Within HSE03, the neutral Vac$_\text{Pd}$ defect in Pt$_2$PdAl (P4/mbm) (32-atom cell) is found to have an average DOS within approximately ±0.4 eV of the Fermi level of 0.451 states/eV per atom.